First-principles data

## cubic In₈SnO₈ in Fm3̄m, (100)-oriented surface
DFT-r2SCAN results
surface energy σ: 0.46 J/m^2

## monoclinic LuBO₃ (lutetium orthoborate) in C2/c, (301̄)-oriented surface
DFT-r2SCAN results
surface energy σ: 0.81 J/m^2

## hexagonal PF₃ (trifluorophosphine) in P6₃mc, (202̄1)-oriented surface
r²SCAN+rVV10 results
surface energy σ: 0.10 J/m^2

## NaTaO2 in P63/mmc, (10-10) surface
DFT-r2SCAN results
surface energy σ: 1.66 J/m^2

## orthorhombic Li₂Si₂O₅ (LS2) in Imm2, (010)-oriented surface
DFT-r2SCAN results
surface energy σ: 0.57 J/m^2

## orthorhombic NiGe in Pnma, (001) surface, no spin
DFT-r2SCAN results
surface energy σ: 1.46 J/m^2

## Sr2YIrO6 in P21/c, (001) surface
DFT-r2SCAN results
surface energy σ: 1.23 J/m^2

## triclinic Zn₄In₁₅GaO₄N₁₆ in P1, (010)-oriented surface
r²SCAN+rVV10 results
surface energy σ: 1.56 J/m^2

## cubic LiIn₂S₄ in Fd3̄m, (110)-oriented surface
r²SCAN+rVV10 results
surface energy σ: 0.29 J/m^2

## tetragonal ZnBe₄Te₅ in I4̄m2, (118)-oriented surface
r²SCAN+rVV10 results
surface energy σ: 0.67 J/m^2

## Ga4Sb3As in I-42m, (211) surface
r²SCAN+rVV10 results
surface energy σ: 0.78 J/m^2

## orthorhombic NOF₃ (nitrogen oxide trifluoride) in Pnma, (210)-oriented surface
r²SCAN+rVV10 results
surface energy σ: 0.07 J/m^2

## Ca3La3In2 in R-3m, (0001) surface
DFT-r2SCAN results
surface energy σ: 0.67 J/m^2

## monoclinic CrNbO₄ (chromium orthoniobate) in C2/m, (010)-oriented surface
r²SCAN+U results
surface energy σ: 1.06 J/m^2

## rhombohedral Lu₂O₃ (lutetium(III) oxide) in R3̄c, (101̄4)-oriented surface
DFT-r2SCAN results
surface energy σ: 1.62 J/m^2

## rhombohedral FeCrO₃ in R3̄, (011̄2)-oriented surface
r²SCAN+U results
surface energy σ: 1.48 J/m^2

## hexagonal Ba₃Ir₂O₉ in P6̄m2, (101̄1)-oriented surface
DFT-r2SCAN results
remark: may be polar
surface energy σ: 0.68 J/m^2

## tetragonal Ag₂CuSbTe₄ in I4̄2m, (103)-oriented surface
r²SCAN+rVV10 results
surface energy σ: 0.41 J/m^2

## orthorhombic TeSeO₄ in Pbam, (011)-oriented surface
r²SCAN+rVV10 results
surface energy σ: 0.56 J/m^2

## tetragonal LaNiN in P4₂/mmc, (100)-oriented surface, spin-paired calculation
DFT-r2SCAN results
surface energy σ: 1.55 J/m^2

## tetragonal Mg₂GaSbN₄ in I4̄, (100)-oriented surface
DFT-r2SCAN results
surface energy σ: 2.64 J/m^2

## monoclinic Sc₅SbTe₅ in C2/m, (010)-oriented surface
r²SCAN+rVV10 results
surface energy σ: 0.50 J/m^2

## La3BiTe2 in P-3m1, (01-14) surface
r²SCAN+rVV10 results
surface energy σ: 0.60 J/m^2

## hexagonal Ti₂NbAlC₂ in P6₃/mmc, (0001)-oriented surface
DFT-PBEsol results
surface energy σ: 2.13 J/m^2